First-principles data

Within HSEsol, the (001) surface of SrMgAg (space group Pnma) (8.8 Å thick film) is found to have a work function of 2.6 eV.
Within GGA-PBEsol, the (100) surface of Cu3SbTe4 (space group I-42m) (12.1 Å thick film) is found to have a work function of 4.9 eV.
A (101) film of BaSr2In3 (about 8 Å thick ({310} on the underlying cubic axes), with Al for the outermost In) was studied in HSE (remark: doubtful), where its work function equals 2.9 eV.
Within r²SCAN+rVV10, the (110) surface of Nb8Ge (space group Fmmm) (8.3 Å thick film) is found to have a work function of 3.9 eV.
A (0001) film of CaAu3Zn3 (about 10 Å thick (on the ordered crystal's own axes), with Ba for the outermost Ca) was studied in LDA, where its work function equals 2.8 eV.
Within vdW-DF3-opt2, the (111) surface of Ti3In (space group Pm-3m) (4.7 Å thick film) is found to have a work function of 4.4 eV.
Within GGA-PBEsol, a (0001) surface slab of Fe7Ni2 (parent-cubic {111} orientation, thickness of about 7 Å, with replacement of the outermost iron by cobalt) is found to have a work function of 4.4 eV.
Within vdW-DF, the (010) surface of SrZn2Al5 (space group Immm) (14.6 Å thick film) is found to have a work function of 3.7 eV.
The (100) surface of Y5AsSb4 (space group I4/mmm) (8.6 Å thick film) was studied in LDA, where its work function equals 4.2 eV.
Within GGA-PBEsol, a (100) surface slab of FeSb2O6 (approximately 9 Å thick, with Se on the outermost O sites) is found to have a work function of 5.4 eV.
Within LDA, the (110) surface of Co3Al2Si (space group P4/mmm) (7.9 Å film) is found to have a work function of 5.0 eV.
A (010) surface slab of Bi2InSbTe6 (thickness ≈ 10 Å, indices referred to the ordered cell, V substituted for the outermost Sb) was studied in HISS (remark: doubtful: this k-mesh is coarse for a metal), where its work function equals 4.5 eV.
Within GGA-PBEsol, the (110) surface of TiNbPdZn (space group P4mm) (5.9 Å thick film) is found to have a work function of 4.1 eV.
The (110) surface of Zr2TiCu (space group P4/mmm) (10.8 Å thick film) was studied in MS-PBEl, where its work function equals 3.7 eV.
A (10-10) surface slab of RuB (approximately 12 Å thick, with C on the outermost B sites) was studied in r²SCAN, where its work function equals 5.0 eV.
Within HSE, the (101) surface of TaSn2 (space group I4/mcm) (4.3 Å thick film) (remark: doubtful: the cells may differ in a second way, such as a distortion that only some of them made, so their differences needn't come from the stated change) is found to have a work function of 4.4 eV.
Within HSE12, the (10-10) surface of Sc6RuGa2 (space group P-62m) (13.2 Å film) is found to have a work function of 3.2 eV.
The (110) surface of MgWRh2 (space group P4/mmm) (10.1 Å thick film) was studied in GGA-PBEsol, where its work function equals 4.5 eV.
The (110) surface of Au3Cu2 (space group I4/mmm) (8.0 Å thick film) was studied in r²SCAN+D3(BJ)+SOC, where its work function equals 5.0 eV.
Within rev-vdW-DF2, the (100) surface of LaIr2B2C (space group I4/mmm) (5.8 Å thick film) is found to have a work function of 4.5 eV.
The (100) surface of Pd4Au3Al (space group I4/mmm) (8.2 Å thick film) was studied in r²SCAN, where its work function equals 5.0 eV.
A (10-10) surface slab of Mg3RhCu2In3 (thickness ≈ 13 Å, indices referred to the ordered cell, Cd substituted for the outermost In) was studied in GGA-PBEsol, where its work function equals 4.1 eV.
Within HISS, the (110) surface of Nb2Rh3Zn (space group P4/mmm) (4.1 Å film) is found to have a work function of 4.3 eV.
Within BLYP, the (110) surface of La8Ag2Al (space group C2/m) (9.8 Å thick film) is found to have a work function of 1.5 eV.
The (110) surface of VRh2Ga (space group P4/mmm) (5.9 Å thick film) was studied in GGA-PBEsol, where its work function equals 4.7 eV.
Within r²SCAN, the (11-20) surface of Hf2ZrTiN4 (space group P3m1) (4.6 Å thick film) is found to have a work function of 3.8 eV.
The (101) surface of TiTa4Mo5 (space group P4/mmm) (9.4 Å thick film) was studied in optPBE-vdW, where its work function equals 4.1 eV.
Within GGA-PBEsol, the (100) surface of KNaSmTaO5 (space group P4/nmm) (5.7 Å thick film) is found to have a work function of 3.6 eV.
Within r²SCAN, the (110) surface of MgHfIr2 (space group P4/mmm) (11.4 Å thick film) is found to have a work function of 4.6 eV.
The (11-20) surface of Co3PdNi2 (space group P3m1) (3.8 Å thick film) was studied in HSE, where its work function equals 4.3 eV.
The (100) surface of BaInP (space group Pnma) (15.2 Å thick film) was studied in HSE, where its work function equals 3.5 eV.
Within HISS, the (11-20) surface of MgHf2C (space group R3m) (6.5 Å thick film) is found to have a work function of 3.2 eV.